Simulation summary

amorphous In-Zn oxide (In:Zn = 5:1), random O atom, defect-free by r2SCAN with a full core hole (remark: such values missed their lab check; a learned potential made the glass) → onset of the O K-edge absorption (where the cross-section reaches 0.25 Mb, with 1 eV broadening, calibrated to ZnO's measured peak, mean over 56 sites) 531.47 eV, onset of the O K-edge absorption (where the cross-section reaches 0.25 Mb, with 1 eV broadening, calibrated to ZnO's measured peak, lowest of 56 sites) 530.79 eV, onset of the O K-edge absorption (where the cross-section reaches 0.25 Mb, with 1 eV broadening, calibrated to ZnO's measured peak, highest of 56 sites) 532.02 eV, scatter (1σ) of the onset of the O K-edge absorption (over 56 sites) 0.28 eV, onset of the O K-edge absorption (where the cross-section reaches 0.25 Mb, with 1 eV broadening, calibrated to ZnO's measured peak, mean over the 3 sites where it's bonded to 2 In and 2 Zn) 531.64 eV, onset of the O K-edge absorption (where the cross-section reaches 0.25 Mb, with 1 eV broadening, calibrated to ZnO's measured peak, mean over the 17 sites where it's bonded to 3 In) 531.23 eV
amorphous InGaZnO₄ quenched at 3 K/ps, O atom (neighbours Zn at 2.03 Å (which has 4 O), In at 2.16 Å (5 O), In at 2.17 Å (6 O), In at 2.31 Å (5 O)), defect-free, quenched sample 7, 1 eV broadening, energy scale calibrated to ZnO's measured peak by r2SCAN with half a core hole (remark: such values missed their lab check; a learned potential made the glass) → onset of the O K-edge absorption (where the cross-section reaches 0.25 Mb) 531.71 eV, centroid of the O K-edge absorption (over 528 to 548 eV) 538.27 eV, peak energy of the O K-edge absorption (the only peak) 534.5 eV
amorphous In-Ga mixed oxide with a molar In-to-Ga ratio of 2:1, O atom (neighbours Ga at 1.86 Å (which has 4 O), Ga at 1.89 Å (6 O), In at 2.17 Å (6 O)), defect-free, quenched sample 8, 1 eV broadening, energy scale calibrated to ZnO's measured peak by r2SCAN with half a core hole (remark: such values missed their lab check; a learned potential made the glass) → onset of the O K-edge absorption (where the cross-section reaches 0.25 Mb) 532.64 eV, centroid of the O K-edge absorption (over 528 to 548 eV) 539.08 eV, peak energy of the O K-edge absorption (1st of 2 peaks) 535.1 eV, peak energy of the O K-edge absorption (2nd of 2 peaks) 539.0 eV
amorphous oxide with a metal composition of In:Ga:Zn = 1:1:2, random O atom, defect-free by LAK with a full core hole on r2SCAN geometries (remark: such values missed their lab check; a learned potential made the glass) → onset of the O K-edge absorption (where the cross-section reaches 0.25 Mb, with 1 eV broadening, calibrated to ZnO's measured peak, mean over the 3 sites where it's bonded to 1 Ga and 3 Zn) 532.38 eV, onset of the O K-edge absorption (where the cross-section reaches 0.25 Mb, with 1 eV broadening, calibrated to ZnO's measured peak, mean over the 5 sites where it's bonded to 2 In, 1 Ga and 1 Zn) 532.19 eV, onset of the O K-edge absorption (where the cross-section reaches 0.25 Mb, with 1 eV broadening, calibrated to ZnO's measured peak, mean over the 6 sites where it's bonded to 2 In and 2 Zn) 531.62 eV, onset of the O K-edge absorption (where the cross-section reaches 0.25 Mb, with 1 eV broadening, calibrated to ZnO's measured peak, mean over the 3 sites where it's bonded to 3 In and 1 Zn) 531.43 eV, onset of the O K-edge absorption (where the cross-section reaches 0.25 Mb, with 1 eV broadening, calibrated to ZnO's measured peak, mean over the 7 sites where it's bonded to 1 In, 1 Ga and 1 Zn) 531.89 eV, onset of the O K-edge absorption (where the cross-section reaches 0.25 Mb, with 1 eV broadening, calibrated to ZnO's measured peak, mean over the 6 sites where it's bonded to 1 In, 1 Ga and 2 Zn) 532.17 eV
amorphous oxide with a metal composition of In:Ga:Zn = 3:1:2, O atom (neighbours Zn at 1.95 Å (which has 4 O), In at 2.10 Å (5 O), In at 2.17 Å (5 O), Zn at 2.21 Å (5 O)), defect-free, quenched sample 6, 1 eV broadening, energy scale calibrated to ZnO's measured peak by r2SCAN with a full core hole (remark: such values missed their lab check; a learned potential made the glass) → onset of the O K-edge absorption (where the cross-section reaches 0.25 Mb) 531.73 eV, centroid of the O K-edge absorption (over 528 to 548 eV) 538.37 eV, peak energy of the O K-edge absorption (1st of 3 peaks) 535.1 eV, peak energy of the O K-edge absorption (2nd of 3 peaks) 538.4 eV, peak energy of the O K-edge absorption (3rd of 3 peaks) 546.4 eV
amorphous oxide with a metal composition of In:Ga:Zn = 1:4:1, O atom (neighbours Ga at 1.79 Å (which has 4 O), Ga at 1.95 Å (5 O), Zn at 1.97 Å (4 O)), defect-free, quenched sample 6, 1 eV broadening, energy scale calibrated to ZnO's measured peak by r2SCAN with half a core hole (remark: such values missed their lab check; a learned potential made the glass) → onset of the O K-edge absorption (where the cross-section reaches 0.25 Mb) 532.48 eV, centroid of the O K-edge absorption (over 528 to 548 eV) 539.31 eV, peak energy of the O K-edge absorption (1st of 4 peaks) 535.1 eV, peak energy of the O K-edge absorption (2nd of 4 peaks) 536.9 eV, peak energy of the O K-edge absorption (3rd of 4 peaks) 539.5 eV, peak energy of the O K-edge absorption (4th of 4 peaks) 542.2 eV
amorphous In-Ga-Zn oxide (In:Ga:Zn = 2:1:3), O atom (neighbours Zn at 1.97 Å (which has 4 O), In at 2.14 Å (5 O), Zn at 2.20 Å (4 O), In at 2.29 Å (6 O)), defect-free, quenched sample 4, 1 eV broadening, energy scale calibrated to ZnO's measured peak by r2SCAN with a full core hole (remark: such values missed their lab check; a learned potential made the glass) → onset of the O K-edge absorption (where the cross-section reaches 0.25 Mb) 531.17 eV, centroid of the O K-edge absorption (over 528 to 548 eV) 538.01 eV, peak energy of the O K-edge absorption (1st of 3 peaks) 533.1 eV, peak energy of the O K-edge absorption (2nd of 3 peaks) 534.7 eV, peak energy of the O K-edge absorption (3rd of 3 peaks) 536.8 eV
amorphous Ga-Zn mixed oxide with a molar Ga-to-Zn ratio of 5:1, O atom (neighbours Ga at 1.91 Å (which has 4 O), Zn at 2.03 Å (4 O), Ga at 2.13 Å (5 O), Ga at 2.21 Å (5 O); 3.1 Å from the defect) at an O vacancy (charge +2; the missing O was bonded to 2 Ga and 1 Zn; nearest metals Zn at 2.2 Å, Ga at 2.4 Å, Ga at 2.9 Å, Zn at 3.3 Å and Ga at 3.3 Å), 1 eV broadening, energy scale calibrated to ZnO's measured peak by r2SCAN with a full core hole (remark: such values missed their lab check; a learned potential made the glass; includes a lasting rearrangement of the glass) → onset of the O K-edge absorption (where the cross-section reaches 0.25 Mb) 532.59 eV, centroid of the O K-edge absorption (over 528 to 548 eV) 538.37 eV, peak energy of the O K-edge absorption (1st of 3 peaks) 534.1 eV, peak energy of the O K-edge absorption (2nd of 3 peaks) 538.9 eV, peak energy of the O K-edge absorption (3rd of 3 peaks) 541.0 eV
amorphous In-Ga-Zn oxide (In:Ga:Zn = 3:1:1), mean spectrum of 8 random O atoms, defect-free, quenched sample 8, 1 eV broadening, energy scale calibrated to ZnO's measured peak by LAK with a full core hole on r2SCAN geometries (remark: such values missed their lab check; a learned potential made the glass) → onset of the O K-edge absorption (where the cross-section reaches 0.25 Mb) 531.63 eV, centroid of the O K-edge absorption (over 528 to 548 eV) 538.37 eV, peak energy of the O K-edge absorption (the only peak) 534.0 eV
amorphous In-Zn mixed oxide with a molar In-to-Zn ratio of 1:3, O atom (neighbours Zn at 1.92 Å (which has 4 O), Zn at 1.93 Å (4 O), In at 2.06 Å (5 O), Zn at 2.32 Å (4 O); 3.52 Å from the defect) at an O vacancy (charge +2; the missing O was bonded to 2 In and 1 Zn; nearest metals In at 2.4 Å, In at 2.4 Å, Zn at 2.7 Å, Zn at 3.0 Å and Zn at 3.4 Å), 1 eV broadening, energy scale calibrated to ZnO's measured peak by LAK with a full core hole on r2SCAN geometries (remark: such values missed their lab check; a learned potential made the glass) → onset of the O K-edge absorption (where the cross-section reaches 0.25 Mb) 531.59 eV, centroid of the O K-edge absorption (over 528 to 548 eV) 538.48 eV, peak energy of the O K-edge absorption (1st of 3 peaks) 533.9 eV, peak energy of the O K-edge absorption (2nd of 3 peaks) 536.7 eV, peak energy of the O K-edge absorption (3rd of 3 peaks) 540.6 eV
amorphous oxide with a metal composition of In:Ga:Zn = 3:2:1, O atom (neighbours In at 2.11 Å (which has 5 O), In at 2.15 Å (6 O), In at 2.22 Å (6 O), In at 2.40 Å (6 O)), defect-free, quenched sample 7, 1 eV broadening, energy scale calibrated to ZnO's measured peak by r2SCAN with half a core hole (remark: such values missed their lab check; a learned potential made the glass) → onset of the O K-edge absorption (where the cross-section reaches 0.25 Mb) 531.19 eV, centroid of the O K-edge absorption (over 528 to 548 eV) 538.43 eV, peak energy of the O K-edge absorption (1st of 3 peaks) 533.3 eV, peak energy of the O K-edge absorption (2nd of 3 peaks) 537.2 eV, peak energy of the O K-edge absorption (3rd of 3 peaks) 539.3 eV
amorphous In-Zn oxide (In:Zn = 1:2), O atom (neighbours Zn at 1.92 Å (which has 4 O), Zn at 1.96 Å (4 O), In at 2.05 Å (5 O), In at 2.40 Å (6 O)), defect-free, quenched sample 7, 1 eV broadening, energy scale calibrated to ZnO's measured peak by r2SCAN with half a core hole (remark: such values missed their lab check; a learned potential made the glass) → onset of the O K-edge absorption (where the cross-section reaches 0.25 Mb) 531.49 eV, centroid of the O K-edge absorption (over 528 to 548 eV) 539.09 eV, peak energy of the O K-edge absorption (1st of 3 peaks) 534.2 eV, peak energy of the O K-edge absorption (2nd of 3 peaks) 537.2 eV, peak energy of the O K-edge absorption (3rd of 3 peaks) 545.9 eV
amorphous Ga-Zn mixed oxide with a molar Ga-to-Zn ratio of 1:1, O atom (neighbours Ga at 1.83 Å (which has 4 O), Zn at 1.92 Å (3 O), Zn at 1.92 Å (4 O); 2.86 Å from the defect) at an O vacancy (charge 0; the missing O was bonded to 1 Ga and 2 Zn; nearest metals Ga at 1.5 Å, Zn at 1.6 Å, Zn at 1.7 Å, Zn at 3.5 Å and Zn at 3.6 Å), 1 eV broadening, energy scale calibrated to ZnO's measured peak by r2SCAN with half a core hole (remark: such values missed their lab check; a learned potential made the glass) → onset of the O K-edge absorption (where the cross-section reaches 0.25 Mb) 531.75 eV, centroid of the O K-edge absorption (over 528 to 548 eV) 539.10 eV, peak energy of the O K-edge absorption (1st of 4 peaks) 534.9 eV, peak energy of the O K-edge absorption (2nd of 4 peaks) 536.8 eV, peak energy of the O K-edge absorption (3rd of 4 peaks) 541.1 eV, peak energy of the O K-edge absorption (4th of 4 peaks) 544.6 eV
amorphous oxide with a metal composition of In:Ga:Zn = 2:1:1, O atom (of a hydroxyl; neighbours Ga at 1.89 Å (which has 4 O), Zn at 2.17 Å (5 O), In at 2.19 Å (5 O); H at 1.012 Å; 1.01 Å from the defect) at interstitial H (charge +1; as a hydroxyl; nearest metals Ga at 2.5 Å, In at 2.6 Å, In at 2.6 Å, Zn at 2.8 Å and In at 2.9 Å), 1 eV broadening, energy scale calibrated to ZnO's measured peak by r2SCAN with half a core hole (remark: such values missed their lab check; a learned potential made the glass) → onset of the O K-edge absorption (where the cross-section reaches 0.25 Mb) 533.93 eV, centroid of the O K-edge absorption (over 528 to 548 eV) 540.57 eV, peak energy of the O K-edge absorption (1st of 2 peaks) 540.9 eV, peak energy of the O K-edge absorption (2nd of 2 peaks) 547.0 eV
amorphous oxide with a metal composition of In:Ga:Zn = 2:3:1, O atom (neighbours Ga at 1.79 Å (which has 4 O), In at 2.08 Å (5 O), In at 2.11 Å (6 O)), defect-free, quenched sample 8, 1 eV broadening, energy scale calibrated to ZnO's measured peak by r2SCAN with a full core hole (remark: such values missed their lab check; a learned potential made the glass) → onset of the O K-edge absorption (where the cross-section reaches 0.25 Mb) 532.04 eV, centroid of the O K-edge absorption (over 528 to 548 eV) 538.47 eV, peak energy of the O K-edge absorption (1st of 3 peaks) 534.2 eV, peak energy of the O K-edge absorption (2nd of 3 peaks) 537.6 eV, peak energy of the O K-edge absorption (3rd of 3 peaks) 541.7 eV
amorphous Ga-Zn mixed oxide with a molar Ga-to-Zn ratio of 2:1, O atom (neighbours Ga at 1.90 Å (which has 5 O), Zn at 1.90 Å (4 O), Zn at 1.95 Å (4 O)), defect-free, quenched sample 2, 1 eV broadening, energy scale calibrated to ZnO's measured peak by r2SCAN with a full core hole (remark: such values missed their lab check; a learned potential made the glass) → onset of the O K-edge absorption (where the cross-section reaches 0.25 Mb) 532.00 eV, centroid of the O K-edge absorption (over 528 to 548 eV) 538.54 eV, peak energy of the O K-edge absorption (1st of 3 peaks) 535.2 eV, peak energy of the O K-edge absorption (2nd of 3 peaks) 538.7 eV, peak energy of the O K-edge absorption (3rd of 3 peaks) 545.0 eV